DFT results

BaZn2SnGe [I4mm] was studied in r2SCAN, where its DOS at E_F with SOC equals 0.18 per eV per atom.
Pt9ZnSb2 [#123] was studied in r2SCAN, where its DOS at E_F with SOC equals 0.43 per eV per atom.